Calculated properties

LaGa<sub>6</sub>Si [P4/mmm] by PBEsol (remark: doubtful) => density of states within about 0.2 eV of the Fermi energy 0.388 states/eV per atom
BaSrF<sub>2</sub> [R-3m] by BLYP => lowest optical phonon frequency at Γ (imaginary shown as negative) 64.22 cm⁻¹